Calculated properties

compound	space group	functional	nearest neighbours (La–Pd) [Å]	nearest neighbours (Zn–Zn) [Å]	nearest neighbours (La–Zn) [Å]
La4PdZn	F-43m	DFT-r2SCAN	2.98	3.02	3.46